DFT results

| formula | space group | system | theory | remark | result | experiment |
|---|---|---|---|---|---|---|
| Ge1 Pd1 Pt1 Si1 | No. 26 | -0.8% uniaxial strain along [001] | PBEsol | - | density of states within about 0.2 eV of the Fermi level 0.247 states/eV per atom; energy relative to the unstrained cell 0.574 meV/atom; uniaxial stress, positive in tension -1.345 GPa | - |
| Mo2 S3 Se5 W2 | No. 6 | - | GFN1-xTB (tight binding) | - | mean electron effective mass 0.85 m_e | - |
| Ca1 Mg1 Nb2 P4 | No. 123 | - | WC | doubtful: it includes the strain energy of another functional's geometry | formation energy -0.65 eV/atom | - |
| rutile titanium dioxide | No. 136 | - | PET-OMat-S (machine-learned potential) | without LO-TO splitting | highest zone-center phonon frequency 769 cm-1 | highest zone-centre phonon 826 cm⁻¹ (rutile, single crystal, B2g mode) |
| Sc2PbSnO6 | R-3 | - | SevenNet-l3i5 (machine-learned potential) | - | shear modulus (Hill average) 54.11 GPa; Young's modulus (Hill average) 140.2 GPa; elastic constant C11 204.6 GPa; elastic constant C12 89.02 GPa; elastic constant C13 62.94 GPa; elastic constant C33 192.1 GPa | - |
| Al1 As1 Ga3 N2 P1 | No. 8 | -1.5% biaxial strain in the (010) plane | LDA | - | lattice constant a 6.944 Å; lattice constant b 7.093 Å; lattice constant c 4.886 Å; density 5.106 g/cm³; mean distance to the nearest neighbour 2.060 Å; shortest distance from N to its first shell of neighbours 1.943 Å | - |
| In1 N3 Sc2 | No. 71 | -2% uniaxial strain along [010] | PET-OMAD-S+D3(BJ) (machine-learned potential) | - | energy relative to the unstrained cell 4.633 meV/atom; uniaxial stress, positive in tension -6.713 GPa | - |
| cubic lanthanum aluminate | - | +1.5% uniaxial strain along [110] | PBE0@PBE | - | calculated band gap 5.70 eV | unstrained LaAlO3 (perovskite, R-3c): band gap 5.6 eV |